| formula | symmetry | system | functional | remark | result |
|---|---|---|---|---|---|
| amorphous Ga-Zn oxide (Ga:Zn = 5:1) | - | Ga atom (bonded to 4 O at 1.85 to 1.97 Å) (the lower in coupling of 2 such), defect-free, quenched sample 2 | r2SCAN with semicore states | such values missed their lab check; a learned potential made the glass | ⁷¹Ga quadrupole coupling C_Q (eQV_zz/h) -25.9 MHz |
| bixbyite indium(III) oxide | - | complex formed by a native O interstitial and H in an interstitial position, charge 0, spin 1/2, about C1 symmetry, nucleus: In with 7 O at 2.16 to 2.39 Å and 1 H at 2.43 Å, 2.18 Å from the atom with the most spin | HSE | this charge is never the stable one | ¹¹⁵In nuclear quadrupole coupling constant 101 MHz; EFG asymmetry (Vxx − Vyy)/Vzz 0.76; Voronoi spin population of the atom -0.003 electrons; Ns↑ − Ns↓ in the atom's PAW sphere -0.005 electrons; integrated p spin density inside the atomic PAW sphere -0.004 electrons; d-orbital spin population in the atom's PAW sphere 0.003 electrons |
| isolated neutral Ca–Tc atom pair | - | lowest electronic state found, relative to the separated-atom limit | scalar-relativistic CCSD(T) | not checked against measurements | E_int at R = 0.3 Å 6028.8 eV; E_int at R = 0.35 Å 4127.8 eV; E_int at R = 0.4 Å 2859.0 eV; E_int at R = 0.45 Å 2051.5 eV; E_int at R = 0.5 Å 1513.4 eV; E_int at R = 0.6 Å 871.9 eV |
| 2H-aluminum nitride | - | native N interstitial, charge 0, spin 1/2, about Cs symmetry, nucleus: N with 4 Al at 1.85 to 1.92 Å, 3.72 Å from the atom with the most spin, mean of 2 alike | r2SCAN on HSE06 geometries | - | quadrupolar coupling constant CQ for nitrogen-14 -0.64 MHz; Voronoi spin population of the atom 0.021 electrons |
| α-cristobalite SiO2(101) with 4.9 single silanols per nm² | - | band of the bend of OH bonded to Hf and Si (one mode per cell) at the reacting site after the step Hf-O-H* + SiCl4 → Hf-O-SiCl3* + HCl (earlier: HfCl4 binds at O-H and loses Cl as HCl, then H2O replaces the grafted group's Cl with OH, releasing HCl (three times)), 1.6 nm² cell | GGA-PBEsol | not checked against measurements; a dipole slope is far from the other methods'; the product may have lower forms | infrared intensity per cell for polarization perpendicular to the surface 16 km/mol |
| NH₃* + F* → NH₂* + HF* step on the (211) surface of Rh | - | - | r2SCAN+rVV10//rev-vdW-DF2 | not checked against measurements; the slab's lower magnetic state isn't used | reaction energy at infinite separation of the adsorbed species 0.37 eV |
| fourth transition state in the aqueous cleavage of the Si-O bond of Si(NHSiH3)(OSiH3)(OH)-OSiH3 (a cluster model of silicon oxynitride) by water (helped by H3PO4) | - | 3 further explicit waters, etchant at 1 mol/L, associative path; at this point: Si-O breaks | ωB97M-V/SMD//B3LYP-D4 | - | bond order (Wiberg) of the Si–O linkage to the departing fragment 0.20; IAO-derived charge of the silicon center 1.88 e; IAO-derived partial atomic charge on the O being displaced -0.87 e |
| gas-phase reaction NiI2 + SiH4 → NiHI + SiH3I | - | - | CCSD(T)//PBE0-D3(BJ) | not checked against measurements; the program warned about an electronic state; a large T1 diagnostic | ΔH(298 K) of reaction 78.9 kJ/mol |
| bare amorphous InGaZnO4 | - | O atom (bonded to C, and to Zn of the surface) of intact adsorbed W(CO)6, coverage 0.86 per nm² | r2SCAN on r2SCAN+rVV10 geometries | one small patch, and a learned potential made the glass; a bond of the surface opens | Bader atomic charge q(O) in the electronic ground state -1.25 e; net Bader charge of the core-ionized oxygen atom, core-hole charge included -0.76 e; Bader electrons gained by the adsorbate upon core-hole creation (overestimates the charge transfer) 0.29 |
| alpha-zinc phosphide | P4₂/nmc | - | rev-vdW-DF2 | - | highest phonon wavenumber, LO-TO splitting not included 351 1/cm; phonon zero-point energy 0.032 eV/atom; vibrational contribution to the molar entropy at 298 K, per mole of formula units 187.1 J/(mol K) |
| amorphous TiO₂ film surface with an areal OH density of 4.1/nm² | - | reaction [C6H6N]* + MoO2Cl2 → Cl* + [C6H6N]MoO2Cl at a full inhibitor layer of aniline (bound by aniline + OH* → C6H6N* + H2O; 2.7 per nm²), less one molecule per cell,, 1.46 nm² supercell | r2SCAN+rVV10 | not checked against measurements; one patch of a glass that a learned potential made | reaction energy before product desorption, relative to the separated reactants -1.29 eV |
| cyclo[CH2CHCHCHCHCH] adsorbed on Mo(110) | - | - | RPBE//rev-vdW-DF2 | the same calculation in rev-vdW-DF2 missed its lab check | E_f (vs. CH₄(g), H₂(g)) 6.31 eV |
| Al(111) slab, initially bare, with F surface coverage of 3.6 atoms per square nanometre | - | 0.83 nm² surface cell | r2SCAN+rVV10 | a rebuilt layer, which a real surface needn't reach | q_Al from Bader analysis before modification, averaged over surface Al that will bond to 1 added F 0.01 e; avg. Al-Al back bond length, surface before modification, intact bonds, surface Al with 1 added F 2.833 angstrom; mean bond distance from surface Al carrying 1 added F to its back-bonded Al neighbours, intact bonds, after modification 2.897 angstrom |
| amorphous HfO₂ surface with an F coverage of 6.7 nm⁻² | - | reaction HfBr3* + F* + HBr(g) → HfBr4* + HF(g) at a top Hf atom (originally bonded to 5 F and 1 O), 1.19 nm² surface cell | ωB97M-V//r2SCAN+rVV10 | not checked against measurements; a state may be metastable; one patch of a glass that a learned potential made; the surface is metastable, as it has a lower form | ΔE of ligand uptake 0.21 eV |
| m-Hf₀.₅Zr₀.₅O₂ (100) slab in vacuum (P21/c, 6 cation layers) | - | alternating Hf/Zr layers, 2 substitution(s) of 2 F for one O per 27 Å² cell on each side | HSE06 on r2SCAN+rVV10 geometries | this method missed its lab check; the k-mesh can miss a band edge | ionization energy from the bulk VBM averaged over both surfaces 8.36 eV |
| carbon-depositing step CCHCCHC* → CHCCHC* + C* on the (101̄1) face of ruthenium | - | - | optB88-vdW//rev-vdW-DF2 | not checked against measurements | reaction energy at infinite separation of the adsorbed species -0.72 eV |
| isolated Ta adatom on the clean p(2×2) buckled-dimer Si(100) surface | - | - | HSE06//r2SCAN+rVV10 | the same calculation in r2SCAN+rVV10 missed its lab check on barriers | Ea for hopping along the fast-diffusion direction 2.078 eV |
| the aqueous oxidation of the Si-Si bond of Si(OH)3-SiH3 (a cluster model of silicon) by H2O2 | - | 4 further explicit waters, etchant at 1 mol/L, multistep oxidation | LC-ωPBE-D3(BJ)/SMD//B3LYP-D4 | this method missed its lab check | Gibbs free energy of association of the separated reactants into the reactant complex at 25 °C 16.8 kJ/mol; Gibbs free energy of the intermediate (adduct) relative to the separated reactants at 25 °C 73.8 kJ/mol; Gibbs free energy change from the free reactants to the second transition state (Si–O bond forms as the Si–Si and O–O bonds break, with 2 hydrogen transfers) at 25 °C 113.7 kJ/mol; ΔGPC relative to isolated reactants (T = 25 °C) -528.9 kJ/mol |
| reaction of adsorbed cyclo[CCCH₂CH₂CCH(O)CH₂CH₂] with adsorbed O to adsorbed cyclo[CCCH₂CH₂CH(O)CCHCH₂] and OH on Ir(211) | - | - | rev-vdW-DF2 | not checked against measurements | reaction energy at infinite separation of the adsorbed species -0.31 eV |
| the reaction CH3CH* → CH3C* + H* on N/Ti-terminated TiN(100) | - | - | rev-vdW-DF2 | this method missed its lab check | activation energy from the adsorbed reactant 1.02 eV |
| the aqueous cleavage of the Ge-Ge bond of GeH(OH)2-GeH3 (a cluster model of germanium) by HF | - | 3 further explicit waters, etchant at 1 mol/L, associative path | ωB97M-V/C-PCM//B3LYP-D4 | this method missed its lab check; in ωB97M-V/SMD it lies below a neighboring minimum, so is no barrier from that side | Gibbs free energy of the first transition state (Ge-F bond formation and 2 H transfers) relative to the separated reactants at 25 °C 56.7 kJ/mol; relative Gibbs energy of the third transition state (hydrogen transfer, 25 °C, separated reactants = 0) 132.5 kJ/mol |
| interstitial H in amorphous In-Ga oxide (In:Ga = 1:1) | - | 180-atom sample no. 2, Fermi level at the conduction band minimum, against ½H2 | HSE06 (relaxed in HSE06) | a learned potential made the glass; not checked against measurements | formation energy of the most favorable site in the +1 charge state -1.06 eV; ΔEf(q = -1) at the lowest-energy site, with q = -1 limited to the hydride 0.99 eV |
| PH₃ adsorbate on RuAl(100), Al-terminated | - | - | optB88-vdW//rev-vdW-DF2 | the same calculation in rev-vdW-DF2 missed its lab check on binding energies | adsorption free energy in the harmonic approximation at 200 °C and 10 Pa 0.56 eV; adsorption free energy in the harmonic approximation at 300 °C and 10 Pa 0.82 eV; adsorption free energy in the harmonic approximation at 400 °C and 10 Pa 1.07 eV |
| an isolated pair of neutral Ru and Lu atoms | - | lowest electronic state found, relative to the separate atoms | scalar-relativistic r2SCAN | not checked against measurements | E_int at R = 0.8 Å 595.8 eV; E_int at R = 0.9 Å 347.2 eV; E_int at R = 1 Å 204.0 eV; E_int at R = 1.1 Å 120.8 eV; E_int at R = 1.2 Å 71.32 eV; E_int at R = 1.3 Å 41.20 eV |
| nickel (Ni) | Fm3̄m | Nᵢ migration, ferromagnetic state | PBEsol + harmonic transition-state theory on rescaled RPBE geometries and vibrations | the same calculation in RPBE missed its lab check on diffusivities | log10 of the diffusion coefficient in m²/s at 100 °C -25.5; log10 of the diffusion coefficient in m²/s at 400 °C -16.9; log10 of the diffusion coefficient in m²/s at 800 °C -12.9; diffusion Ea (local Arrhenius slope, 400 °C) 1.43 eV; log10 D0 (D0 in m²/s, T = 400 °C) -6.2 |
| elementary step MoO₂I₂* + * → MoO₂I* + I* on Mo₃Si(110) with Si termination | - | - | harmonic transition-state theory on rev-vdW-DF2 | this method missed its lab check on barriers; it probably has a faster way to split | log10 kf(200 °C) in s⁻¹ 7.2; log10 kf(300 °C) in s⁻¹ 8.2; log10 kf(400 °C) in s⁻¹ 9.0; log₁₀(k_−1/s⁻¹), reverse step, per site with θ = 1 for each reacting adsorbate, T = 300 °C 8.5; common logarithm of the reaction probability per molecule striking the surface from the gas at 300 °C 0.0 |
| niobium trialuminide (Al₃Nb) | I4/mmm | stoichiometric, D0_22 structure | r2SCAN + transition-state theory with r2SCAN vibrations | this method missed its lab check on diffusion in compounds; leaves out a mechanism that could be faster; uses lower magnetic states in which it wasn't relaxed; a lower path may exist | Ea(Nb, ∥ c, 300 °C) for net transport, non-tracer 5.26 eV; log10 D_Nb (cm²/s) at 100 °C, ∥ c, net transport, not tracer -70.8; log10 D_Nb (cm²/s) at 300 °C, ∥ c, net transport, not tracer -46.0; log10 D_Nb (cm²/s) at 400 °C, ∥ c, net transport, not tracer -39.2; D0,c(Nb), net-transport diffusivity, not tracer 2 cm²/s; activation volume of the non-tracer, net-transport diffusivity of Nb in the [001] direction 1.65 atomic volumes |
| Ga-doped wurtzite Al₀.₆₇Sc₀.₃₃N with Ga on 8.33% of cation sites | - | (0001) layer under equibiaxial strain of -1%, one Al₂₈Sc₁₆Ga₄N₄₈ special quasi-random cell, domain-wall-free polarity inversion through the h-BN-like layered structure | GGA-PBEsol | - | spontaneous polarization Ps (half the switched charge along c) 116.9 μC cm⁻² |
| atomic Cl adsorbed on hydroxylated α-Al2O3(0001), with 5.1 terminal OH and 5.1 bridging OH per nm² | - | θ = 0.73 nm⁻² | r2SCAN+rVV10 | - | surface preparation energy (distortion to the adsorption geometry) 0.17 eV; interaction energy (E_int) of the distorted fragments, adsorbate and surface -1.19 eV; dispersion component of the adsorption energy from the nonlocal correlation functional -0.15 eV; adsorption-induced change in zero-point energy 0.02 eV; largest harmonic wavenumber of the adsorbed species 156 1/cm |
| gas-phase negative ion formation via e⁻ + AsFBr → AsBr + F⁻ | - | - | ωB97M-V//ωB97X-D3(BJ) | not checked against measurements | thermodynamic threshold energy at 0 K 1.00 eV |
| hydrogen-terminated 4H-SiC(0001) surface | - | reaction SiHCl(g) + H* → SiH2Cl* (insertion in a surface bond) at a surface Si atom, 0.98 nm² surface cell | rev-vdW-DF2//r2SCAN+rVV10 | not checked against measurements | activation barrier relative to the adsorbed state 0.25 eV; ΔETS with reactants at infinite separation as reference -0.18 eV; reverse activation energy 1.61 eV |
| isolated slab with 5 metal-atom layers built from bulk Fm-3m ZrO₂ in the (110) orientation | - | clean slab with symmetry constraints | r2SCAN+rVV10 | not checked against measurements; keeps its phase only while its symmetry is held; the k-mesh can miss a band edge | electron affinity from the bulk CBM, averaged over both surfaces 1.75 eV |